Computed values

Task: estimate the r²SCAN result for ordered InP0.6As0.4 (R-3m).
Answer: volume 21.6 Å³/atom

Q: What does r²SCAN give for IrNi5PtAg (I212121) (remark: doubtful)?
A: The mixing energy relative to IrNi6Ag and IrPt6Ag in the P4/mmm structure is -18.38 meV atom⁻¹.

Task: estimate the r²SCAN result for the magnesium hafnium zirconium nitride Mg3Hf2ZrN6 (C2/m).
Answer: G_VRH 142.7 GPa, Hill-averaged Young's modulus 345.4 GPa, mixing energy relative to MgHfN2 and MgZrN2 in the R-3m structure 1.252 meV atom⁻¹, ν_VRH 0.210, longitudinal sound velocity v_l (polycrystalline) 7.222 km/s and transverse sound velocity v_t of the polycrystalline aggregate 4.375 km/s

Q: What does r²SCAN give for a vanadium dopant on a Pt site in copper platinum fluoride CuPtF6 (P-1) (1 in 6) (remark: doubtful: the run may have ended in a false, metastable or unconverged electronic or spin state)?
A: The largest atomic spin magnetic moment is 0.759 Bohr magnetons.

Task: estimate the PET-OMat-S (machine-learned potential) result for the (001) intermetallic Mg3IrCu surface (Cmcm) (8.9 Å film).
Answer: surface formation energy 1.04 J/m²

Task: estimate the GGA-PBEsol result for a neutral vacant Zr site (Vac_Zr) (14-fold site) in zirconium cobalt selenide Zr6CoSe2 (P31m) (27-atom cell).
Answer: density of states N(E) averaged over approximately E_F ± 0.4 eV 0.791 states/eV per atom

Task: estimate the r²SCAN result for a Hg dopant on an Al site (Hg_Al) (8-fold site) in intermetallic Rh2PdAl3 (P4/mmm) (8.33% Hg).
Answer: lattice parameter a 2.986 Å, lattice constant c 9.360 Å, average of the 8 shortest interatomic distances from the doping site 2.711 Å and relative change in mean atomic volume 2.498 %

Task: estimate the r²SCAN result for the hafnium zirconium tin germanide Hf5ZrSn2Ge (Amm2).
Answer: volume 21.2 Å³/atom

Task: estimate the LDA result for the hafnium platinum nickel silicide Hf2PtNiSi2 (R3m) (remark: doubtful: it includes the strain energy of another functional's geometry).
Answer: ΔH_f -0.94 eV/atom

Q: What does r²SCAN give for ordered Bi2Sn0.5Si0.5O5 (Cm)?
A: The energy at which optical absorption first reaches 10 per micrometre is 3.786 eV, the R at 589 nm is 15.50 %, the n(589 nm) is 2.299, the 589 nm extinction coefficient is 0.000, the n(193 nm) is 2.388 and the 193 nm extinction coefficient is 1.120.

Task: estimate the HSE result for a (001) slab of strontium tin sulfide Sr2SnS3 (C2/c) (4.0 Å film).
Answer: surface formation energy 0.54 J/m²

Q: What does SevenNet-0 (machine-learned potential) give for the (100) intermetallic AuAl surface (Pnma) (12.4 Å film)?
A: The surface formation energy is 0.81 J/m².

Task: estimate the r²SCAN+rVV10 result for a Mn dopant on a Te site (Mn_Te) in hexagonal GaTe (P6_3/mmc) (1 in 16) (remark: doubtful: it includes the strain energy of another functional's geometry).
Answer: substitution energy 2.84 eV

Task: estimate the GGA-PBEsol result for ordered Ge1.5Si1.5N4 (Cc).
Answer: volume 11.5 Å³/atom

Q: What does r²SCAN give for the (100) AgPbSeF surface (P4/nmm) (12.3 Å film)?
A: The surface formation energy is 0.42 J/m².

Task: estimate the LDA result for a neutral vacant F site (Vac_F) (site 1 of 2) in Ba2AuTe2F2 (P-4m2) (28-atom cell).
Answer: density of states N(E) averaged over approximately E_F ± 0.4 eV 0.434 states/eV per atom

Q: What does r²SCAN give for the samarium rhodium germanide SmRh2Ge2 (I4/mmm)?
A: The density of states N(E) averaged over approximately E_F ± 0.2 eV is 1.129 states/eV per atom, the degree of spin polarisation around E_F is 70.86 % and the largest atomic spin magnetic moment is 5.326 Bohr magnetons.

Q: What does r²SCAN give for Si4C3Ge (Pmm2)?
A: The lattice parameter a is 3.156 Å, the b-axis length is 6.711 Å and the lattice constant c is 4.663 Å.

Q: What does GGA-PBEsol give for intermetallic Au5Cu4Ga2 (C2/m)?
A: The ΔH_f is -0.10 eV/atom.

Q: What does vdW-DF give for the (100) surface of BaNi3Ga2 (P-1) (8.2 Å film) (remark: doubtful: it includes the strain energy of another functional's geometry)?
A: The surface formation energy is 1.11 J/m².

Task: estimate the HSE result for a (001) slab of lithium beryllium nitride LiBeN (P2_1/c) (11.8 Å film).
Answer: mean distance to the closest neighbouring atom 1.710 Å, film thickness (nucleus to nucleus) 11.49 Å and closest atom–atom distance 1.482 Å

Task: estimate the HISS+SOC result for the (11-20) ordered In0.25Ga0.75P0.75Sb0.25 surface (P3m1) (10.1 Å film) (remark: doubtful: it includes the strain energy of another functional's geometry).
Answer: surface formation energy 0.56 J/m²

Task: estimate the GGA-PBEsol result for an In dopant on a Mg site (In_Mg) (site 1 of 2) in beta-MgMoO4 (1 in 4).
Answer: substitution energy 4.47 eV

Task: estimate the r²SCAN result for the (11-20) surface of AgAuAl2O4 (P-6m2) (5.8 Å film).
Answer: ionization potential (IP) 4.66 eV